crystal, symmetry, case, method, remark, result
Ba3Cr4F20Na2, "P21/c, monoclinic", -, r²SCAN+U, -, electric field gradient (EFG) Vzz at sodium nuclei 1.27 ×10²¹ V/m²; sodium electric field gradient (EFG) asymmetry parameter 0.60; magnitude of the Na quadrupole coupling constant 3.19 MHz; position of the highest-frequency peak in the sodium NQR spectrum 1.69 MHz
As7Cu9La2Mn3, "P-6, hexagonal", -, r²SCAN, -, ⟨V_Bader⟩(La) 20.9 Å^3; ⟨V_Bader⟩(Mn) 12.4 Å^3; ⟨V_Bader⟩(Cu) 13.0 Å^3; ⟨V_Bader⟩(As) 20.9 Å^3
PtAuZn2, I4/mmm, -, r²SCAN, -, reflectivity at 450 nm 44 %; reflectivity at 550 nm 55 %; reflectivity at 633 nm 68 %; reflectivity at 650 nm 70 %
Au7Ga2In2, "C2/m, monoclinic", -, r²SCAN, -, partial DOS of Au 5d states at EF per eV and Au atom 0.065; partial DOS of In 5s states at EF per eV and In atom 0.094; partial DOS of In 5p states at EF per eV and In atom 0.31; partial DOS of Ga 4s states at EF per eV and Ga atom 0.088; partial DOS of Ga 4p states at EF per eV and Ga atom 0.31
LiO3PbRb, "P21/m, monoclinic", -, r²SCAN, -, effective mass of electrons along the crystallographic b axis 0.41 mₑ; electron effective mass along a direction 12° from [101] 0.44 mₑ; electron effective mass along a direction 10° from [10−1] 0.65 mₑ
At2GeLa2, "R-3m, rhombohedral", -, r²SCAN+rVV10, -, E_above_hull 0.0 meV per atom; crystallographic density Dx 6.59 g cm⁻³; formation energy with SOC -1.264 eV atom⁻¹
K3S6SmU2, "C2/m, monoclinic", -, r²SCAN+rVV10, 4f levels left out, computed Eg 0.00 eV
Li3S4V, "P-43m, cubic", -, r²SCAN+rVV10, -, ⟨V_Bader⟩(Li) 3.7 Å^3; ⟨V_Bader⟩(V) 9.6 Å^3; ⟨V_Bader⟩(S) 40.7 Å^3
AlMg3Sr2, "R-3m, rhombohedral", -, r²SCAN, -, mean net atomic charge of Sr from Bader analysis 1.19 e; mean net atomic charge of Mg from Bader analysis -0.02 e; mean net atomic charge of Al from Bader analysis -2.31 e
Ba2Ag6InAl, C2/m, -, r²SCAN, -, bare intraband plasma frequency ħω_p 3.20 eV; lowest unscreened intraband plasma energy over electric-field directions 3.14 eV; first (lowest) plasmon energy 7.89 eV; plasmonic figure of merit −ε′/ε″ at 633 nm 0.73; αs (opaque sample) 35 %; visible light transmittance of a 10 nm film 37 %
Sr3CoRuO6, C2/c, 99Ru Mössbauer spectrum, r²SCAN, -, Ru Mössbauer isomer shift with respect to ruthenium metal -0.22 mm/s; quadrupole coupling eQV_zz at the Ru site 0.82 mm/s; electric field gradient (EFG) Vzz at ruthenium nuclei 10.6 ×10²¹ V/m²; ruthenium electric field gradient (EFG) asymmetry parameter 0.54
MnO6Sc2V, "P1, triclinic", -, HSE, -, maximum absolute local magnetic moment on Mn (atomic-sphere integration) 4.09 μB; maximum absolute local magnetic moment on V (atomic-sphere integration) 0.80 μB
MgAlF5·2H2O, "Imma, orthorhombic", -, r²SCAN, -, ΔE(VB1–VB2) 0.05 eV
BaCu2P2, "I4/mmm, tetragonal", -, r²SCAN, -, partial DOS of Ba 5d states at EF per eV and Ba atom 0.15; partial DOS of Cu 3d states at EF per eV and Cu atom 0.056; partial DOS of P 3p states at EF per eV and P atom 0.14
YZnGa, P63mc, -, r²SCAN, -, modulus of rigidity (G) 64.2 GPa; Young's modulus E 152 GPa; Poisson's ratio σ 0.19; crystallographic density Dx 6.22 g cm⁻³; B 79.7 GPa; universal anisotropic index 0.23
BiCuO8W2, "P-1, triclinic", -, r²SCAN, -, 5d-projected electron count per W site in the occupied bands 3.1; VBM-referenced center of mass of the occupied W 5d partial DOS -6.31 eV; 2p-projected electron count per O site in the occupied bands 4.9; VBM-referenced center of mass of the occupied O 2p partial DOS -4.86 eV
LaY2AlO, P4/mmm, -, r²SCAN, -, mean net atomic charge of La from Bader analysis 1.00 e; mean net atomic charge of Y from Bader analysis 1.29 e; mean net atomic charge of Al from Bader analysis -2.01 e; mean net atomic charge of O from Bader analysis -1.56 e
C2Ge2Ta3Ti, "P3m1, trigonal", -, r²SCAN, -, reflectivity at 450 nm 45 %; reflectivity at 550 nm 49 %; reflectivity at 633 nm 51 %; reflectivity at 650 nm 51 %
Fr4Pd(PO4)2, P-1, -, r²SCAN, -, ⟨V_Bader⟩(Fr) 41.4 Å^3; ⟨V_Bader⟩(Pd) 21.7 Å^3; ⟨V_Bader⟩(P) 3.0 Å^3; ⟨V_Bader⟩(O) 17.8 Å^3
AlLi2S4Sc, "Imma, orthorhombic", -, r²SCAN shifted to the HSE06 gap, -, refractive index n along [100] at λ = 589 nm 2.54; index of refraction for b-polarized light (589 nm) 2.60; refractive index along the c axis at 589 nm 2.53
Cs8HfMo6O24, C2/m, -, r²SCAN, -, closest Mo–O contact distance 1.74 Å; closest Hf–O contact distance 2.08 Å; closest Cs–O contact distance 2.91 Å
KYMgBr6, P-31c, -, r²SCAN+rVV10, -, electron eff. mass (ab plane) 2.2 mₑ; electron effective mass along c 8.7 mₑ
Ir3MnY2, "R-3m, rhombohedral", -, r²SCAN, -, DOS at the Fermi level 0.52 per eV per atom
Na2O8PdSe2, "P-1, triclinic", -, r²SCAN, -, mean net atomic charge of Na from Bader analysis 0.91 e; mean net atomic charge of Pd from Bader analysis 1.00 e; mean net atomic charge of Se from Bader analysis 2.93 e; mean net atomic charge of O from Bader analysis -1.09 e